First-principles data

bare (111)-oriented copper surface, C atom (bonded to 3 H and C; one of 3 alike) of intact adsorbed GaEt3, adsorption density 1.14 nm⁻² by r²SCAN ΔSCF on r²SCAN+rVV10 geometries (remark: its lab check passed, but had no case like this) => Fermi-referenced C 1s XPS binding energy calibrated to a single measured peak 283.96 eV
Si<sub>0.5</sub>Ge<sub>0.5</sub>(100) 2×1 with a single Cl bonded to each dimer atom, etch step (*Si)SiCl3 + *Ge-Cl → *Si-*Ge + SiCl4(g), where the two that stay were already bonded before the step (SiCl4 leaving, with a neighbour's Cl; once the site has reacted with 2 HCl), 1.22 nm² surface cell by r²SCAN+rVV10 (remark: not checked against measurements; includes the strain of a crowded layer; one random arrangement of the alloy) => ΔE to the adsorbed final state, prior to desorption 0.31 eV
Ta<sub>2</sub>C (space group P-3m1), Co at the C position, Δμ<sub>i</sub> ≤ 0 and vacancy E<sub>f</sub> ≥ 0 as the only bounds on the rich limits, no limits from other compounds by PBEsol on r²SCAN geometries (remark: not checked against measurements) => Co impurity formation energy in the Ta-rich limit, referenced to bulk Co 3.70 eV, Co impurity formation energy in the C-rich limit, referenced to bulk Co 5.70 eV
dissociative electron attachment to gas-phase GeF<sub>3</sub>(OH) yielding F⁻ and GeF<sub>2</sub>(OH) by ωB97M-V//ωB97X-D3(BJ) (remark: not checked against measurements) => thermodynamic threshold (T = 0 K) 1.94 eV